{"compound": "YTa2Ru2", "space_group": "I4/mmm", "method": "DFT-r2SCAN", "mean interband ε2 from 800 to 2500 nm": 32}
{"compound": "tetragonal strontium indium silicide (Sr2InSi2)", "space_group": "P4/mbm", "method": "DFT-r2SCAN", "mean interband ε2 from 800 to 2500 nm": 24}
{"compound": "orthorhombic Ti-Rh-Ga compound Ti2RhGa", "space_group": "Cmmm", "method": "DFT-r2SCAN", "mean interband ε2 from 800 to 2500 nm": 35}
{"compound": "orthorhombic V-Rh-Pt compound VRhPt", "space_group": "Cmcm", "method": "DFT-r2SCAN", "mean interband ε2 from 800 to 2500 nm": 51}
{"compound": "monoclinic Rh-Pt-Sn compound Rh4Pt3Sn", "space_group": "C2/m", "method": "DFT-r2SCAN", "mean interband ε2 from 800 to 2500 nm": 85}
{"compound": "tetragonal Hf-Cu-Sn compound Hf2Cu2Sn", "space_group": "P4/mbm", "method": "DFT-r2SCAN", "mean interband ε2 from 800 to 2500 nm": 35}
{"compound": "tetragonal Hf-Co-Ni compound Hf3CoNi2", "space_group": "P4/mmm", "method": "DFT-r2SCAN", "mean interband ε2 from 800 to 2500 nm": 32}
{"compound": "orthorhombic Ti6CO2", "space_group": "Pnnm", "method": "DFT-r2SCAN", "mean interband ε2 from 800 to 2500 nm": 32}
{"compound": "tetragonal Ni-Pd-Pt compound Ni4PdPt3", "space_group": "P4/mmm", "method": "DFT-r2SCAN", "mean interband ε2 from 800 to 2500 nm": 46}
{"compound": "rhombohedral Y-Nb-Al compound Y3NbAl8", "space_group": "R3m", "method": "DFT-r2SCAN", "mean interband ε2 from 800 to 2500 nm": 39}
{"compound": "trigonal scandium hafnium nitride (ScHfN)", "space_group": "P3m1", "method": "DFT-r2SCAN", "mean interband ε2 from 800 to 2500 nm": 20}
{"compound": "trigonal platinum scandium oxide (Pt2ScO6)", "space_group": "P-31m", "method": "DFT-r2SCAN", "mean interband ε2 from 800 to 2500 nm": 3.6}
{"compound": "tetragonal manganese cobalt zinc nitride (MnCo2ZnN)", "space_group": "P4/mmm", "method": "DFT-r2SCAN", "mean interband ε2 from 800 to 2500 nm": 23}
{"compound": "Zr2Se3", "space_group": "P-31c", "method": "DFT-r2SCAN", "mean interband ε2 from 800 to 2500 nm": 18}
{"compound": "Pd8CuTe2", "space_group": "Immm", "method": "DFT-r2SCAN", "mean interband ε2 from 800 to 2500 nm": 48}
{"compound": "hexagonal scandium magnesium germanide (ScMgGe)", "space_group": "P-62m", "method": "DFT-r2SCAN", "mean interband ε2 from 800 to 2500 nm": 21}